According to binary-encounter-Bethe (BEB) theory on Hartree-Fock orbitals with an ωB97M-V threshold, gaseous N(OH) (name: hydroxonitrogen) (remark: not checked against measurements) has a total electron-impact ionization cross section at 100 eV of 3.30 Å², a total electron-impact ionization cross section at 200 eV of 2.88 Å², a total electron-impact ionization cross section at 500 eV of 1.82 Å² and a total electron-impact ionization cross section at 1000 eV of 1.13 Å².

According to binary-encounter-Bethe (BEB) theory on Hartree-Fock orbitals with an ωB97M-V threshold, gaseous TiCl3(OSiMe3) (name: trichloro(trimethylsiloxo)titanium) (remark: not checked against measurements; Hartree-Fock's electronic state may differ from DFT's) has a total electron-impact ionization cross section at 100 eV of 23.5 Å², a total electron-impact ionization cross section at 200 eV of 18.7 Å², a total electron-impact ionization cross section at 500 eV of 11.0 Å² and a total electron-impact ionization cross section at 1000 eV of 6.65 Å².

According to binary-encounter-Bethe (BEB) theory on Hartree-Fock orbitals with an ωB97M-V threshold, gaseous IrOCl3 (name: trichlorooxoiridium) (remark: not checked against measurements; Hartree-Fock's electronic state may differ from DFT's) has a total electron-impact ionization cross section at 100 eV of 14.1 Å², a total electron-impact ionization cross section at 200 eV of 11.5 Å², a total electron-impact ionization cross section at 500 eV of 6.84 Å² and a total electron-impact ionization cross section at 1000 eV of 4.18 Å².

At the binary-encounter-Bethe (BEB) theory on Hartree-Fock orbitals with an ωB97M-V threshold level, gaseous MoOCl4 (name: tetrachlorooxomolybdenum) (remark: not checked against measurements; Hartree-Fock's electronic state may differ from DFT's) shows a total electron-impact ionization cross section at 100 eV of 15.9 Å², a total electron-impact ionization cross section at 200 eV of 12.7 Å², a total electron-impact ionization cross section at 500 eV of 7.52 Å² and a total electron-impact ionization cross section at 1000 eV of 4.57 Å².

According to binary-encounter-Bethe (BEB) theory on Hartree-Fock orbitals with an ωB97M-V threshold, gaseous SO2F (name: fluorodioxosulfur) (remark: not checked against measurements) has a total electron-impact ionization cross section at 100 eV of 5.57 Å², a total electron-impact ionization cross section at 200 eV of 5.02 Å², a total electron-impact ionization cross section at 500 eV of 3.26 Å² and a total electron-impact ionization cross section at 1000 eV of 2.05 Å².

At the binary-encounter-Bethe (BEB) theory on Hartree-Fock orbitals with an ωB97M-V threshold level, gaseous CrOF2 (name: difluorooxochromium) (remark: not checked against measurements; Hartree-Fock's electronic state may differ from DFT's) shows a total electron-impact ionization cross section at 100 eV of 5.69 Å², a total electron-impact ionization cross section at 200 eV of 5.41 Å², a total electron-impact ionization cross section at 500 eV of 3.69 Å² and a total electron-impact ionization cross section at 1000 eV of 2.38 Å².

According to binary-encounter-Bethe (BEB) theory on Hartree-Fock orbitals with an ωB97M-V threshold, gaseous GaCl3(NCMe) (name: (acetonitrile)trichlorogallium) (remark: not checked against measurements) has a total electron-impact ionization cross section at 100 eV of 17.1 Å², a total electron-impact ionization cross section at 200 eV of 13.7 Å², a total electron-impact ionization cross section at 500 eV of 8.15 Å² and a total electron-impact ionization cross section at 1000 eV of 5.01 Å².

According to binary-encounter-Bethe (BEB) theory on Hartree-Fock orbitals with an ωB97M-V threshold, gaseous PtO(OH) (name: hydroxooxoplatinum) (remark: not checked against measurements; its ionization threshold is unsure; Hartree-Fock's electronic state may differ from DFT's) has a total electron-impact ionization cross section at 100 eV of 8.09 Å², a total electron-impact ionization cross section at 200 eV of 6.96 Å², a total electron-impact ionization cross section at 500 eV of 4.38 Å² and a total electron-impact ionization cross section at 1000 eV of 2.73 Å².

According to binary-encounter-Bethe (BEB) theory on Hartree-Fock orbitals with an ωB97M-V threshold, gaseous H2O2 (name: hydrogen peroxide) (remark: not checked against measurements) has a total electron-impact ionization cross section at 100 eV of 3.80 Å², a total electron-impact ionization cross section at 200 eV of 3.34 Å², a total electron-impact ionization cross section at 500 eV of 2.12 Å² and a total electron-impact ionization cross section at 1000 eV of 1.33 Å².

According to binary-encounter-Bethe (BEB) theory on Hartree-Fock orbitals with an ωB97M-V threshold, gaseous H3PO3 (name: phosphonic acid) (remark: not checked against measurements) has a total electron-impact ionization cross section at 100 eV of 7.61 Å², a total electron-impact ionization cross section at 200 eV of 6.53 Å², a total electron-impact ionization cross section at 500 eV of 4.07 Å² and a total electron-impact ionization cross section at 1000 eV of 2.53 Å².

According to binary-encounter-Bethe (BEB) theory on Hartree-Fock orbitals with an ωB97M-V threshold, gaseous CF3CF=CH2 (name: 2,3,3,3-tetrafluoropropene) (remark: not checked against measurements) has a total electron-impact ionization cross section at 100 eV of 8.61 Å², a total electron-impact ionization cross section at 200 eV of 7.86 Å², a total electron-impact ionization cross section at 500 eV of 5.17 Å² and a total electron-impact ionization cross section at 1000 eV of 3.29 Å².

According to binary-encounter-Bethe (BEB) theory on Hartree-Fock orbitals with an ωB97M-V threshold, gaseous InF3(PMe3) (name: trifluoro(trimethylphosphine)indium) (remark: not checked against measurements) has a total electron-impact ionization cross section at 100 eV of 16.7 Å², a total electron-impact ionization cross section at 200 eV of 14.4 Å², a total electron-impact ionization cross section at 500 eV of 9.05 Å² and a total electron-impact ionization cross section at 1000 eV of 5.66 Å².

At the binary-encounter-Bethe (BEB) theory on Hartree-Fock orbitals with an ωB97M-V threshold level, gaseous tBuOH (name: tert-butanol) (remark: not checked against measurements) shows a total electron-impact ionization cross section at 100 eV of 12.0 Å², a total electron-impact ionization cross section at 200 eV of 9.75 Å², a total electron-impact ionization cross section at 500 eV of 5.81 Å² and a total electron-impact ionization cross section at 1000 eV of 3.54 Å².

At the binary-encounter-Bethe (BEB) theory on Hartree-Fock orbitals with an ωB97M-V threshold level, gaseous WBr6 (name: tungsten hexabromide) (remark: not checked against measurements; Hartree-Fock's electronic state may differ from DFT's) shows a total electron-impact ionization cross section at 100 eV of 25.4 Å², a total electron-impact ionization cross section at 200 eV of 19.2 Å², a total electron-impact ionization cross section at 500 eV of 10.8 Å² and a total electron-impact ionization cross section at 1000 eV of 6.47 Å².

According to binary-encounter-Bethe (BEB) theory on Hartree-Fock orbitals with an ωB97M-V threshold, gaseous TaO2H (name: hydridodioxotantalum) (remark: not checked against measurements; Hartree-Fock's electronic state may differ from DFT's) has a total electron-impact ionization cross section at 100 eV of 7.51 Å², a total electron-impact ionization cross section at 200 eV of 6.30 Å², a total electron-impact ionization cross section at 500 eV of 3.88 Å² and a total electron-impact ionization cross section at 1000 eV of 2.40 Å².

At the binary-encounter-Bethe (BEB) theory on Hartree-Fock orbitals with an ωB97M-V threshold level, gaseous HfCl(OH)3 (name: chlorotrihydroxohafnium) (remark: not checked against measurements; Hartree-Fock's electronic state may differ from DFT's) shows a total electron-impact ionization cross section at 100 eV of 12.0 Å², a total electron-impact ionization cross section at 200 eV of 9.97 Å², a total electron-impact ionization cross section at 500 eV of 6.08 Å² and a total electron-impact ionization cross section at 1000 eV of 3.75 Å².

According to binary-encounter-Bethe (BEB) theory on Hartree-Fock orbitals with an ωB97M-V threshold, gaseous IrOF3 (name: trifluorooxoiridium) (remark: not checked against measurements; Hartree-Fock's electronic state may differ from DFT's) has a total electron-impact ionization cross section at 100 eV of 7.91 Å², a total electron-impact ionization cross section at 200 eV of 7.35 Å², a total electron-impact ionization cross section at 500 eV of 4.90 Å² and a total electron-impact ionization cross section at 1000 eV of 3.14 Å².

At the binary-encounter-Bethe (BEB) theory on Hartree-Fock orbitals with an ωB97M-V threshold level, gaseous HfH2F2 (name: difluorodihydridohafnium) (remark: not checked against measurements; Hartree-Fock's electronic state may differ from DFT's) shows a total electron-impact ionization cross section at 100 eV of 6.29 Å², a total electron-impact ionization cross section at 200 eV of 5.42 Å², a total electron-impact ionization cross section at 500 eV of 3.43 Å² and a total electron-impact ionization cross section at 1000 eV of 2.15 Å².

At the binary-encounter-Bethe (BEB) theory on Hartree-Fock orbitals with an ωB97M-V threshold level, gaseous HfCl4(py) (name: tetrachloro(pyridine)hafnium) (remark: not checked against measurements; Hartree-Fock's electronic state may differ from DFT's) shows a total electron-impact ionization cross section at 100 eV of 25.8 Å², a total electron-impact ionization cross section at 200 eV of 20.5 Å², a total electron-impact ionization cross section at 500 eV of 12.0 Å² and a total electron-impact ionization cross section at 1000 eV of 7.25 Å².

At the binary-encounter-Bethe (BEB) theory on Hartree-Fock orbitals with an ωB97M-V threshold level, gaseous AlF2Br (name: bromodifluoroaluminium) (remark: not checked against measurements) shows a total electron-impact ionization cross section at 100 eV of 7.40 Å², a total electron-impact ionization cross section at 200 eV of 6.13 Å², a total electron-impact ionization cross section at 500 eV of 3.75 Å² and a total electron-impact ionization cross section at 1000 eV of 2.32 Å².

At the binary-encounter-Bethe (BEB) theory on Hartree-Fock orbitals with an ωB97M-V threshold level, gaseous CdBr2 (name: cadmium dibromide) (remark: not checked against measurements) shows a total electron-impact ionization cross section at 100 eV of 11.3 Å², a total electron-impact ionization cross section at 200 eV of 8.79 Å², a total electron-impact ionization cross section at 500 eV of 5.16 Å² and a total electron-impact ionization cross section at 1000 eV of 3.14 Å².

At the binary-encounter-Bethe (BEB) theory on Hartree-Fock orbitals with an ωB97M-V threshold level, gaseous ReO2Cl3 (name: trichlorodioxorhenium) (remark: not checked against measurements; Hartree-Fock's electronic state may differ from DFT's) shows a total electron-impact ionization cross section at 100 eV of 14.3 Å², a total electron-impact ionization cross section at 200 eV of 11.7 Å², a total electron-impact ionization cross section at 500 eV of 7.03 Å² and a total electron-impact ionization cross section at 1000 eV of 4.30 Å².

At the binary-encounter-Bethe (BEB) theory on Hartree-Fock orbitals with an ωB97M-V threshold level, gaseous Zr(NCO)4 (name: tetrakis(isocyanato)zirconium) (remark: not checked against measurements; Hartree-Fock's electronic state may differ from DFT's) shows a total electron-impact ionization cross section at 100 eV of 18.9 Å², a total electron-impact ionization cross section at 200 eV of 16.3 Å², a total electron-impact ionization cross section at 500 eV of 10.2 Å² and a total electron-impact ionization cross section at 1000 eV of 6.34 Å².

According to binary-encounter-Bethe (BEB) theory on Hartree-Fock orbitals with an ωB97M-V threshold, gaseous FeO2 (name: iron dioxide) (remark: not checked against measurements; its ionization threshold is unsure; Hartree-Fock's electronic state may differ from DFT's; a ground state's spin is unsure) has a total electron-impact ionization cross section at 100 eV of 5.75 Å², a total electron-impact ionization cross section at 200 eV of 5.13 Å², a total electron-impact ionization cross section at 500 eV of 3.37 Å² and a total electron-impact ionization cross section at 1000 eV of 2.15 Å².

At the binary-encounter-Bethe (BEB) theory on Hartree-Fock orbitals with an ωB97M-V threshold level, gaseous HONO (name: nitrous acid) (remark: not checked against measurements) shows a total electron-impact ionization cross section at 100 eV of 4.38 Å², a total electron-impact ionization cross section at 200 eV of 3.90 Å², a total electron-impact ionization cross section at 500 eV of 2.50 Å² and a total electron-impact ionization cross section at 1000 eV of 1.57 Å².

At the binary-encounter-Bethe (BEB) theory on Hartree-Fock orbitals with an ωB97M-V threshold level, gaseous Al(CF3)Cl2 (name: dichloro(trifluoromethyl)aluminium) (remark: not checked against measurements) shows a total electron-impact ionization cross section at 100 eV of 11.9 Å², a total electron-impact ionization cross section at 200 eV of 9.99 Å², a total electron-impact ionization cross section at 500 eV of 6.17 Å² and a total electron-impact ionization cross section at 1000 eV of 3.83 Å².

At the binary-encounter-Bethe (BEB) theory on Hartree-Fock orbitals with an ωB97M-V threshold level, gaseous SnEtCl3 (name: trichloro(ethyl)tin) (remark: not checked against measurements) shows a total electron-impact ionization cross section at 100 eV of 16.7 Å², a total electron-impact ionization cross section at 200 eV of 13.0 Å², a total electron-impact ionization cross section at 500 eV of 7.44 Å² and a total electron-impact ionization cross section at 1000 eV of 4.47 Å².

According to binary-encounter-Bethe (BEB) theory on Hartree-Fock orbitals with an ωB97M-V threshold, gaseous SnF4(PMe3) (name: tetrafluoro(trimethylphosphine)tin) (remark: not checked against measurements) has a total electron-impact ionization cross section at 100 eV of 16.7 Å², a total electron-impact ionization cross section at 200 eV of 14.3 Å², a total electron-impact ionization cross section at 500 eV of 8.92 Å² and a total electron-impact ionization cross section at 1000 eV of 5.54 Å².

According to binary-encounter-Bethe (BEB) theory on Hartree-Fock orbitals with an ωB97M-V threshold, gaseous SF3 (name: sulfur trifluoride) (remark: not checked against measurements) has a total electron-impact ionization cross section at 100 eV of 5.47 Å², a total electron-impact ionization cross section at 200 eV of 5.05 Å², a total electron-impact ionization cross section at 500 eV of 3.34 Å² and a total electron-impact ionization cross section at 1000 eV of 2.13 Å².

At the binary-encounter-Bethe (BEB) theory on Hartree-Fock orbitals with an ωB97M-V threshold level, gaseous BClBr2 (name: dibromochloroborane) (remark: not checked against measurements) shows a total electron-impact ionization cross section at 100 eV of 11.4 Å², a total electron-impact ionization cross section at 200 eV of 8.68 Å², a total electron-impact ionization cross section at 500 eV of 4.92 Å² and a total electron-impact ionization cross section at 1000 eV of 2.94 Å².

At the binary-encounter-Bethe (BEB) theory on Hartree-Fock orbitals with an ωB97M-V threshold level, gaseous Ta(O)Me3 (name: trimethyloxotantalum) (remark: not checked against measurements; Hartree-Fock's electronic state may differ from DFT's) shows a total electron-impact ionization cross section at 100 eV of 14.3 Å², a total electron-impact ionization cross section at 200 eV of 11.4 Å², a total electron-impact ionization cross section at 500 eV of 6.78 Å² and a total electron-impact ionization cross section at 1000 eV of 4.13 Å².

According to binary-encounter-Bethe (BEB) theory on Hartree-Fock orbitals with an ωB97M-V threshold, gaseous TaCl4(OEt) (name: tetrachloro(ethoxo)tantalum) (remark: not checked against measurements; Hartree-Fock's electronic state may differ from DFT's) has a total electron-impact ionization cross section at 100 eV of 21.2 Å², a total electron-impact ionization cross section at 200 eV of 16.9 Å², a total electron-impact ionization cross section at 500 eV of 9.92 Å² and a total electron-impact ionization cross section at 1000 eV of 6.02 Å².